DFT results

H2* → 2 H* over hfac-covered Ir(211) at an hfac density of 2.2 nm⁻², 1.82 nm² cell, hfac: hexafluoroacetylacetonate
functional: rev-vdW-DF2
remark: this method missed its lab check on clean surfaces' barriers; any barrier to entering the layer is left out; the saddle is mainly another motion than the bond's breaking
transition-state energy relative to the gas-phase reactant: -0.24 eV

dissociation of adsorbed CH3OH to adsorbed CH3 and OH on the Mo(110) surface with CH2CHCHCH2 preadsorbed at a coverage of 1.8 nm⁻², 1.12 nm² cell
functional: RPBE//rev-vdW-DF2
remark: the layer has a lower arrangement that the search missed; any barrier to entering the layer is left out
transition-state energy relative to the gas-phase reactant: 0.96 eV

the reaction Ru(C6H6)(chd)* → Ru(cyclo[CCHCHCHCHCH])(chd)* + H* on Ru(10-15) precovered with 11.8 H per nm², 1.69 nm² cell, chd: 1,3-cyclohexadiene
functional: RPBE//rev-vdW-DF2
transition-state energy relative to the gas-phase reactant: 1.47 eV
change in apparent activation energy relative to the clean surface, both measured from the gas phase: 2.21 eV

dissociation step *RhCl(CO)2 → *RhCl(CO) + *CO on Al/Rh(111) with 11.9 Al atoms per nm² already on the surface, 1.01 nm² cell
functional: RPBE//rev-vdW-DF2
remark: the search may have missed a lower arrangement of the layer
transition-state energy relative to the gas-phase reactant: -2.30 eV
change in apparent activation energy relative to the clean surface, both measured from the gas phase: -0.64 eV